Computed values

With r2SCAN+U, we obtain for Fe2TmBaO5 (No. 51) a formation energy of -2.63 eV per atom. Calculations on NbInF8 (No. 4) with r2SCAN+rVV10 yield a formation energy of -3.13 eV per atom. Calculations on Mn5O8 (No. 148) with r2SCAN+U yield a formation energy of -1.95 eV per atom. Calculations on GaAuBaSe3 (No. 103) with r2SCAN meta-GGA yield a formation energy of -1.16 eV per atom. Calculations on FeSi3 (No. 47) with r2SCAN meta-GGA yield a formation energy of -0.11 eV per atom. Calculations on V5Ru2Pt3 (Cmmm) with r2SCAN meta-GGA yield a formation energy of -0.50 eV per atom. Calculations on NiKSb (No. 63) with r2SCAN meta-GGA yield a formation energy of -0.23 eV per atom. With r2SCAN meta-GGA, we obtain for Ta3C (No. 12) a formation energy of -0.50 eV per atom. Calculations on BaCoO2 (C2) with r2SCAN meta-GGA yield a formation energy of -2.00 eV per atom. Calculations on manganese(III) oxide (No. 15) with r2SCAN+U yield a formation energy of -1.96 eV per atom. In experiments on Mn2O3 (phase not stated), the formation enthalpy is -971.1 kJ/mol (298 K). Calculations on AuSbO (C2/c) with r2SCAN+rVV10 yield a formation energy of -0.52 eV per atom. With r2SCAN meta-GGA, we obtain for PdNi2Co15 (No. 162) a formation energy of 0.03 eV per atom. Calculations on FeWSi2 (No. 4) with r2SCAN meta-GGA yield a formation energy of -0.21 eV per atom. Calculations on Co8GeS8 (No. 225) with r2SCAN meta-GGA yield a formation energy of -0.33 eV per atom. Calculations on Ta3B (No. 63) with r2SCAN meta-GGA yield a formation energy of -0.44 eV per atom. With r2SCAN+rVV10, we obtain for InGaSb4 (Cm) (no spin) a formation energy of -0.11 eV per atom. Calculations on HfPtTeSe6 (No. 1) with r2SCAN+rVV10 yield a formation energy of -0.64 eV per atom. With r2SCAN meta-GGA, we obtain for CuNiZr (No. 63) (spin polarisation off) a formation energy of -0.29 eV per atom. With r2SCAN meta-GGA, we obtain for TlVH (No. 11) a formation energy of 0.23 eV per atom. Calculations on Co2FeLu3C3 (No. 131) with r2SCAN meta-GGA yield a formation energy of -0.36 eV per atom. Calculations on AlNiO2 (No. 11) with r2SCAN+U yield a formation energy of -2.21 eV per atom. Calculations on TaZn3LiN4 (No. 12) with r2SCAN meta-GGA yield a formation energy of -0.52 eV per atom. With r2SCAN+rVV10, we obtain for HfZn3PN5 (No. 33) a formation energy of -0.82 eV per atom. With r2SCAN+rVV10, we obtain for Nb3P4 (No. 12) a formation energy of -0.95 eV per atom.